Al<sub>2</sub>Rb<sub>2</sub>Sb<sub>2</sub>O<sub>7</sub> (P-3m1, no. 164) (temp. 300 K) was studied in DFT (r2SCAN), where its median speed of the phonons responsible for heat conduction along the hardest heat-flow direction equals 1.7 km s⁻¹ and its median phonon lifetime (heat-carrying modes, minimum-κ direction) equals 7.2 ps. Within DFT (r2SCAN), LaPS (Pnma, no. 62) (temp. 300 K) is found to have a median group velocity of heat-carrying phonons along the direction of highest thermal conductivity of 2.3 km s⁻¹ and a median lifetime of the phonons responsible for heat conduction along the easiest heat-flow direction of 8.7 ps. Within DFT (r2SCAN), MgPtB<sub>2</sub>O<sub>6</sub> (R-3, no. 148) (temp. 300 K) is found to have a median speed of the phonons responsible for heat conduction along the hardest heat-flow direction of 2.0 km s⁻¹ and a median phonon lifetime (heat-carrying modes, minimum-κ direction) of 24 ps. Within DFT (r2SCAN), Bi<sub>2</sub>TbO<sub>4</sub>Cl (P4/mmm, no. 123) (temp. 300 K) is found to have a median group velocity of heat-carrying phonons along the direction of highest thermal conductivity of 2.0 km s⁻¹ and a median lifetime of the phonons responsible for heat conduction along the easiest heat-flow direction of 13 ps. Mg2Te3 (C2/c) (at 300 K) was studied in r2SCAN+rVV10, where its median group velocity of heat-carrying phonons along the direction of highest thermal conductivity equals 1.6 km s⁻¹ and its median lifetime of the phonons responsible for heat conduction along the easiest heat-flow direction equals 9.9 ps. NiKAsO<sub>4</sub> (R-3, no. 148) (temp. 600 K) was studied in r2SCAN+U, where its median group velocity of heat-carrying phonons along the direction of highest thermal conductivity equals 2.4 km s⁻¹ and its median lifetime of the phonons responsible for heat conduction along the easiest heat-flow direction equals 7.2 ps. RbGeIO<sub>6</sub> (P312, no. 149) (temp. 300 K) was studied in DFT (r2SCAN), where its median group velocity of heat-carrying phonons along the direction of highest thermal conductivity equals 2.3 km s⁻¹ and its median lifetime of the phonons responsible for heat conduction along the easiest heat-flow direction equals 6.2 ps. CdI2-type SiS2 (P-3m1) (at 600 K) was studied in r2SCAN+rVV10, where its median speed of the phonons responsible for heat conduction along the hardest heat-flow direction equals 2.3 km s⁻¹ and its median phonon lifetime (heat-carrying modes, minimum-κ direction) equals 29 ps. ordered GaTe<sub>0.25</sub>Se<sub>0.75</sub> (P6<sub>3</sub>mc, no. 186) (temp. 600 K) was studied in r2SCAN+rVV10, where its median speed of the phonons responsible for heat conduction along the hardest heat-flow direction equals 1.3 km s⁻¹ and its median phonon lifetime (heat-carrying modes, minimum-κ direction) equals 39 ps. BiAlO3 (Pcca) (at 300 K) was studied in DFT (r2SCAN), where its median speed of the phonons responsible for heat conduction along the hardest heat-flow direction equals 1.5 km s⁻¹ and its median phonon lifetime (heat-carrying modes, minimum-κ direction) equals 19 ps. ZnCa<sub>2</sub>P<sub>2</sub> (Cmc2<sub>1</sub>, no. 36) (temp. 300 K) was studied in DFT (r2SCAN), where its median group velocity of heat-carrying phonons along the direction of highest thermal conductivity equals 2.5 km s⁻¹ and its median lifetime of the phonons responsible for heat conduction along the easiest heat-flow direction equals 7.3 ps. Fe<sub>2</sub>(SeO<sub>3</sub>)<sub>3</sub> (ferric selenite) (P6<sub>3</sub>/m, no. 176) (temp. 300 K) was studied in r2SCAN+U, where its median group velocity of heat-carrying phonons along the direction of highest thermal conductivity equals 2.3 km s⁻¹ and its median lifetime of the phonons responsible for heat conduction along the easiest heat-flow direction equals 11 ps. Within DFT (r2SCAN), dolomite-type BaTi(BO3)2 (R-3) (at 300 K) is found to have a median speed of the phonons responsible for heat conduction along the hardest heat-flow direction of 1.4 km s⁻¹ and a median phonon lifetime (heat-carrying modes, minimum-κ direction) of 1.6 ps. ErSeI (Pmmn, no. 59) (temp. 300 K) was studied in r2SCAN+rVV10, where its median group velocity of heat-carrying phonons along the direction of highest thermal conductivity equals 1.3 km s⁻¹ and its median lifetime of the phonons responsible for heat conduction along the easiest heat-flow direction equals 14 ps. InSe (indium monoselenide) (Pnnm, no. 58) (temp. 300 K) was studied in r2SCAN+rVV10, where its median speed of the phonons responsible for heat conduction along the hardest heat-flow direction equals 1.2 km s⁻¹ and its median phonon lifetime (heat-carrying modes, minimum-κ direction) equals 29 ps. Ru<sub>2</sub>SrO<sub>6</sub> (P-31m, no. 162) (temp. 300 K) was studied in DFT (r2SCAN), where its median group velocity of heat-carrying phonons along the direction of highest thermal conductivity equals 2.2 km s⁻¹ and its median lifetime of the phonons responsible for heat conduction along the easiest heat-flow direction equals 8.6 ps. Within r2SCAN+U, alpha-cobalt metavanadate (temp. 300 K) is found to have a median speed of the phonons responsible for heat conduction along the hardest heat-flow direction of 1.9 km s⁻¹ and a median phonon lifetime (heat-carrying modes, minimum-κ direction) of 1.9 ps. Bi<sub>2</sub>TeS<sub>2</sub> (R3m, no. 160) (temp. 300 K) was studied in r2SCAN+rVV10, where its median speed of the phonons responsible for heat conduction along the hardest heat-flow direction equals 1.4 km s⁻¹ and its median phonon lifetime (heat-carrying modes, minimum-κ direction) equals 120 ps. α-NaMnO2 (C2/m) (at 300 K) was studied in r2SCAN+U, where its median group velocity of heat-carrying phonons along the direction of highest thermal conductivity equals 3.8 km s⁻¹ and its median lifetime of the phonons responsible for heat conduction along the easiest heat-flow direction equals 4.0 ps. Within r2SCAN+U, TiCr<sub>2</sub>O<sub>4</sub> (I4<sub>1</sub>/amd, no. 141) (temp. 300 K) is found to have a median group velocity of heat-carrying phonons along the direction of highest thermal conductivity of 2.5 km s⁻¹ and a median lifetime of the phonons responsible for heat conduction along the easiest heat-flow direction of 4.8 ps. Within r2SCAN+rVV10, SnGe<sub>2</sub>As<sub>3</sub> (C2/m, no. 12) (temp. 600 K) is found to have a median group velocity of heat-carrying phonons along the direction of highest thermal conductivity of 1.7 km s⁻¹ and a median lifetime of the phonons responsible for heat conduction along the easiest heat-flow direction of 16 ps. Within DFT (r2SCAN), BaGeTeO<sub>6</sub> (P312, no. 149) (temp. 600 K) is found to have a median speed of the phonons responsible for heat conduction along the hardest heat-flow direction of 1.9 km s⁻¹ and a median phonon lifetime (heat-carrying modes, minimum-κ direction) of 7.1 ps. TaO<sub>2</sub>I (Cmcm, no. 63) (temp. 600 K) was studied in r2SCAN+rVV10, where its median group velocity of heat-carrying phonons along the direction of highest thermal conductivity equals 4.5 km s⁻¹ and its median lifetime of the phonons responsible for heat conduction along the easiest heat-flow direction equals 2.8 ps. Within DFT (r2SCAN), SrSiTeO6 (P312) (at 300 K) is found to have a median speed of the phonons responsible for heat conduction along the hardest heat-flow direction of 2.1 km s⁻¹ and a median phonon lifetime (heat-carrying modes, minimum-κ direction) of 13 ps. Cr<sub>5</sub>CsSe<sub>8</sub> (C2/m, no. 12) (temp. 600 K) was studied in DFT (r2SCAN), where its median group velocity of heat-carrying phonons along the direction of highest thermal conductivity equals 1.6 km s⁻¹ and its median lifetime of the phonons responsible for heat conduction along the easiest heat-flow direction equals 4.0 ps. MnCs<sub>2</sub>Se<sub>2</sub> (Ibam, no. 72) (temp. 300 K) was studied in r2SCAN+rVV10, where its median speed of the phonons responsible for heat conduction along the hardest heat-flow direction equals 0.95 km s⁻¹ and its median phonon lifetime (heat-carrying modes, minimum-κ direction) equals 4.1 ps. CsBeCrSe3 (Cmcm) (at 300 K) was studied in r2SCAN+rVV10, where its median speed of the phonons responsible for heat conduction along the hardest heat-flow direction equals 1.6 km s⁻¹ and its median phonon lifetime (heat-carrying modes, minimum-κ direction) equals 21 ps. LaPaN2Te (I4mm) (at 300 K) was studied in DFT (r2SCAN), where its median speed of the phonons responsible for heat conduction along the hardest heat-flow direction equals 1.8 km s⁻¹ and its median phonon lifetime (heat-carrying modes, minimum-κ direction) equals 19 ps. Within DFT (r2SCAN), CeNF (P4/nmm, no. 129) (temp. 600 K) is found to have a median speed of the phonons responsible for heat conduction along the hardest heat-flow direction of 2.1 km s⁻¹ and a median phonon lifetime (heat-carrying modes, minimum-κ direction) of 3.0 ps. Within r2SCAN+rVV10, Bi<sub>2</sub>S<sub>3</sub> (bismuth sulfide) (R-3m, no. 166) (temp. 300 K) is found to have a median speed of the phonons responsible for heat conduction along the hardest heat-flow direction of 1.2 km s⁻¹ and a median phonon lifetime (heat-carrying modes, minimum-κ direction) of 66 ps. Within DFT (r2SCAN), Ta<sub>2</sub>Sm<sub>2</sub>O<sub>7</sub>Cl<sub>2</sub> (C2/m, no. 12) (temp. 300 K) is found to have a median speed of the phonons responsible for heat conduction along the hardest heat-flow direction of 1.9 km s⁻¹ and a median phonon lifetime (heat-carrying modes, minimum-κ direction) of 17 ps. CrAlSe<sub>3</sub> (Pnma, no. 62) (temp. 600 K) was studied in DFT (r2SCAN), where its median speed of the phonons responsible for heat conduction along the hardest heat-flow direction equals 1.7 km s⁻¹ and its median phonon lifetime (heat-carrying modes, minimum-κ direction) equals 45 ps.